DFT results

Q: What does r2SCAN give for zinc-blende MgSe(110) [F-43m] (8.4 Å film)?
A: The ionization potential is 6.52 eV.

Q: What does TPSS give for Y2HfGeO7(010) [Cm] (4.6 Å film)?
A: The ionization potential is 4.90 eV.

Task: estimate the HSE06 result for iodine-site sulfur (S_{I}) in a sheet of CdI2 (under +1% of biaxial strain in its plane, 7.14% S) (remark: doubtful).
Answer: ionization potential 6.98 eV

Q: What does HSE06@PBE give for zinc-blende SiGe(110) [F-43m] (9.9 Å film, hydrogen-capped)?
A: The ionization potential is 4.88 eV.

Task: estimate the BLYP result for aluminum-site germanium (Ge_{Al}) in a sheet of AlCl3 (12.5% Ge).
Answer: ionization potential 6.53 eV

Q: What does PBEsol give for Ga3Sb2P(010) [Imm2] (12.5 Å film)?
A: The ionization potential is 4.52 eV.

Q: What does HSE06 give for a 2D form of scacchite (MnCl2) [R-3m] (3 layers) (remark: not the ground state)?
A: The ionization potential is 7.72 eV.

Q: What does LDA give for a 2D form of B4N3P [R-3m] (1 layer) (remark: doubtful)?
A: The ionization potential is 6.13 eV.

Q: What does r2SCAN give for ilmenite NaSbO3(11-20) [R-3] (10.7 Å film)?
A: The ionization potential is 7.33 eV.

Task: estimate the WC result for 3C-SiC(110) [F-43m] (6.2 Å film, hydrogen-capped).
Answer: ionization potential 5.18 eV

Task: estimate the r2SCAN+rVV10 result for a sheet of CrBr3 [R-3] (1 layer).
Answer: ionization potential 6.97 eV

Q: What does revPBE give for the (100) surface of In2GaP2As [Imm2] (8.2 Å film)?
A: The ionization potential is 5.02 eV.

Q: What does LDA give for PbSn4Se5(100) [I4/mmm] (4.2 Å film)?
A: The ionization potential is 4.92 eV.

Q: What does LDA give for a 2D form of Si3H (with F for the outermost H)?
A: The ionization potential is 6.61 eV.

Task: estimate the HSE06@PBE result for the (11-20) surface of GaAlN2 [P3m1] (9.5 Å film).
Answer: ionization potential 6.71 eV

Task: estimate the LDA result for Ga2NP(11-20) [R3m] (3.5 Å film).
Answer: ionization potential 5.92 eV

Task: estimate the r2SCAN result for SrBiO2Cl(100) [Cmcm] (5.7 Å film).
Answer: ionization potential 6.37 eV

Q: What does PBE give for a (110) film of HgTe (about 14 Å thick, with Se for the outermost Te)?
A: The ionization potential is 5.13 eV.

Task: estimate the PBEsol result for the (10-10) surface of Cs2ClBr [R-3m] (8.9 Å film).
Answer: ionization potential 5.07 eV

Q: What does PBE give for hexagonal ZnS(10-10) (6.6 Å film)?
A: The ionization potential is 5.96 eV.
Experimentally, ZnS (phase not stated) has an ionisation energy of 7.5 eV (photothreshold).

Task: estimate the r2SCAN result for clinoenstatite-type MgGeO3(001) (10.3 Å film).
Answer: ionization potential 6.97 eV

Task: estimate the PBE+D3(BJ) result for a 2D form of W2S3Se [Cm] (1 layer) (remark: doubtful).
Answer: ionization potential 5.68 eV

Task: estimate the PBE+D3(BJ) result for alpha-TeO2(001) (7.4 Å film).
Answer: ionization potential 6.37 eV

Task: estimate the PBEsol result for GeMg2Se3(11-20) [P-3m1] (7.9 Å film).
Answer: ionization potential 4.78 eV